First-principles data

Si6O9N2 (R-3c) | r2SCAN+rVV10 | shear modulus of elasticity 59 GPa | Young's modulus (Y) 136 GPa
YbBO3 (ytterbium orthoborate) (C2/c) | DFT (r2SCAN) | bulk modulus B 179 GPa
cristobalite-like GeSe2 (I-42d) | a fit to the RPA's screening (on r2SCAN's bands) | screening wave vector 1.18 Å⁻¹
TiCu2Se3 (Pmmn), temperature: 300 | r2SCAN+rVV10 | lattice thermal conductivity along the most conductive direction at room temperature (BTE, r2SCAN) 4.11 W m⁻¹ K⁻¹ | lattice contribution to the thermal conductivity at room temperature (directional average, single isotope per element, r2SCAN + BTE) 2.88 W m⁻¹ K⁻¹ | 4-phonon to total scattering rate ratio for heat-carrying modes (phonon BTE, r2SCAN, 300 K) 12.1 % | phonon mean free path at which the normalized cumulative κ_L reaches 0.5 (BTE with r2SCAN, T = 300 K) 34.6 nm | κ_L along a at room temperature (BTE, r2SCAN) 4.11 W m⁻¹ K⁻¹ | phonon thermal conductivity along b at room temperature from r²SCAN Boltzmann transport calculations 3.38 W m⁻¹ K⁻¹
Pt3Rb4S5 (Fmmm), temperature: 300 | hybrid DFT (HSE06) | component of the lattice thermal conductivity tensor along c at room temperature (DFT-HSE06, BTE) 0.43 W m⁻¹ K⁻¹
Hf4MoN2 (I4/mmm), spin-orbit: if heavy | Eliashberg theory (on r2SCAN's linear response, with PBEsol's spin-orbit correction) | r2SCAN superconducting transition temperature from isotropic Eliashberg theory including any spin-orbit correction 10.4 K | anisotropic Eliashberg T_c (r2SCAN, with any spin-orbit correction) 12.1 K | electron-phonon mass enhancement parameter λ at the r2SCAN level, after any spin-orbit coupling correction 2.54 | logarithmic moment ω_log of the Eliashberg spectral function at the r2SCAN level, after any spin-orbit correction 3.4 meV | Sommerfeld constant from r2SCAN with any spin-orbit coupling correction included 34.61 mJ/(mol K²) | London magnetic penetration depth of the defect-free crystal (r2SCAN plus any SOC correction) 85 nm
WTa4Ti4Hf (P4/m), spin-unpolarized | DFT (r2SCAN) | heat of formation 0.07 eV/atom
Nb2BaKO5F (P4/mmm) | DFT (r2SCAN) | bulk modulus B 155 GPa
BiLiTe2 (I41/amd) | r2SCAN+rVV10 (remark: without LO-TO splitting) | highest-frequency Γ mode without LO–TO splitting 170 cm⁻¹
Pd2Te3 (R-3m) | Eliashberg theory (on r2SCAN's linear response, with PBEsol's spin-orbit correction) | Sommerfeld constant from r2SCAN with any spin-orbit coupling correction included 6.61 mJ/(mol K²) | anisotropic Eliashberg T_c (r2SCAN, with any spin-orbit correction) 0.6 K | electron-phonon coupling constant λ 0.47 | r2SCAN superconducting transition temperature from isotropic Eliashberg theory including any spin-orbit correction 0.4 K | London magnetic penetration depth of the defect-free crystal (r2SCAN plus any SOC correction) 59 nm | clean-limit coherence length (r2SCAN, with any SOC correction) 1419 nm
Al10Ga3ZnHfLu (P4mm) | DFT (r2SCAN) | r2SCAN resistivity of a square wire of width 8 nm at room temperature 20.5 μΩ-cm
Cd3HgAs2Br2 (Pmma) | r2SCAN+rVV10 | electron effective mass 0.17 m0
ordered Mg0.125Cd0.875Te2 (P-1) | phonons at Γ and the response to a field (r2SCAN+rVV10) | ε_static as supplied to AMSET 20.0 | effective polar-mode energy E_po 15 meV
Bi2SeS2 (R-3m), Ca at the Bi position | r2SCAN+rVV10, against HSE06's band edges | donor depth below E_c 1.10 eV | acceptor transition level relative to the valence band maximum 0.24 eV | depth of the defect's deepest level from the nearer band edge 0.24 eV
ordered Mg2.25Zn0.75N2 (P4/mmm) | r2SCAN with the gap of HSE06, with independent particles | film extinction coefficient at 193 nm 1.19 | 193 nm refractive index (RI) of the film 2.06
Al2ZnSe3 (P3m1) | r2SCAN with independent particles and HSE06's gap, at 589 nm | birefringence Δn at 589 nm for a photon energy below the direct gap 0.239 | real part of the refractive index at 589 nm (provided the direct gap exceeds the photon energy) 2.82